Within r2SCAN+rVV10, NiPd2P4S2 [P21/c, monoclinic] is found to have a net moment of 0.0 μB/atom.
Within r2SCAN, Ag2AuGe2Si3P6 [Cm, monoclinic] is found to have a volume of 19 Å³/atom.
Hg3As4O8 [P2/c] was studied in r2SCAN+rVV10, where its net moment equals 0.0 μB/atom.
Within r2SCAN, Sc3ZrN4 [Cmmm, orthorhombic] is found to have a density of 5.08 g/cm³, an energy above competing phases of -1 meV/atom, a cohesive energy of 6.77 eV/atom and a states at Fermi level of 0.15 per eV per atom.
Ti4WSiB2 [I4/mcm, tetragonal] was studied in r2SCAN, where its shear modulus equals 118 GPa and its Young's modulus equals 291 GPa.
Within r2SCAN+rVV10, BaCu2As4 [I4/mmm, tetragonal] is found to have a volume of 22 Å³/atom.
LaIrSi3 [I4mm, tetragonal] was studied in Meep, on r2SCAN, where its contrast of the mask's dense lines equals 94.2 % and its mask's difference in best focus between two pitches equals 7.0 nm.
Within PBEsol, the (103) face of SmNi2Si2 [I4/mmm, tetragonal] (nonmagnetic calculation) is found to have a surface energy of 1.6 J/m2.
AuRhTe3 [R3m, rhombohedral] was studied in a learned potential, on a structure that the potential relaxed and DFT didn't, where its volume by a learned potential, on a structure that it relaxed and DFT didn't equals 23.40 Å³ per atom, its formation energy by a learned potential, on a structure that it relaxed and DFT didn't equals -0.137 eV per atom and its energy above rivals by a learned potential, on a structure that it relaxed and DFT didn't equals 185 meV per atom.
Within HSE06, with r2SCAN's spin-orbit correction, Li3Ag3PbBr8 [R3m] (wavelength: 266, thickness: 1200, diameter: 40, bias: 3, gap: HSE06, bands: semilocal) is found to have a theoretical band gap in the photodiode of 3.13 eV.
PbSnW2O8 [P21, monoclinic] was studied in HSE06, where its theoretical band gap equals 4.6 eV.
Within r2SCAN, the (311) surface of TiAgIn [F-43m] (remark: may be polar) is found to have a surface energy of 1.0 J/m2.
Within r2SCAN, Ta2W3Si10 [Cccm] is found to have a shear modulus of 179 GPa and a Young's modulus of 421 GPa.
Within Boltzmann equation in r2SCAN+U, Nd4NiMn3O12 [P-1, triclinic] (remark: without scattering by spins) is found to have a ratio of the best direction's lattice thermal conductivity to the worst's at 300 K by the Boltzmann equation in r2SCAN+U of 1.29, a lattice thermal conductivity in its worst direction at 300 K by the Boltzmann equation in r2SCAN+U of 4.87 W/(m K) and a mean lattice thermal conductivity in r2SCAN+U at 300 K of 5.70 W/(m K).
Pb3Mg2GeV2O12 [I41/acd, tetragonal] was studied in r2SCAN+U, where its bulk modulus equals 111 GPa.
Ba4InO [Cmcm] was studied in r2SCAN, where its width of the hyperbolic range of photon energy equals 0.00 eV, its chroma C* equals 7, its lightness L* equals 71, its redness a* equals 1, its yellowness b* equals 6 and its share of sunlight that a flat surface absorbs equals 53 %.
AgCuSc2Te4 [R3m] (temperature: 900, bands: hse06, carriers: electrons, doping: 19) was studied in r2SCAN's bands fitted to HSE06's (with spin-orbit coupling), where its band gap of the bands used, in HSE06 with spin-orbit coupling equals 0.69 eV.
Cu2TiO4 [Imma, orthorhombic] was studied in r2SCAN+U with the gap of HSE06, with independent particles, where its film's extinction coefficient k at 193 nm equals 0.89 and its film's refractive index n at 193 nm equals 1.99.
Within BSE on r2SCAN, Al9O12(NO2)F2 [P-1, triclinic] (element: N) is found to have a depth of the N K edge's first peak under the conduction band by the Bethe-Salpeter equation of 7.8 eV and a linear dichroism of the N K edge of 22.47 Mb.
Ruddlesden-Popper Ba2SnO4 [I4/mmm] was studied in r2SCAN, where its shear modulus equals 56 GPa and its Young's modulus equals 144 GPa.
Within r2SCAN, Li5ErO4 [P2/c, monoclinic] is found to have a volume of 9 Å³/atom.
MoAl2 [P6222, hexagonal] was studied in r2SCAN, from the optical spectrum, where its plasma energy of the free electrons equals 2.57 eV.
The (100) face of Cu3Ge2Si3P6 [I-43m, cubic] was studied in r2SCAN (remark: may be polar), where its surface energy equals 1.0 J/m2.
MgCdZn2Si3As6S [P1, triclinic] was studied in r2SCANh, where its theoretical least direct gap equals 2.33 eV.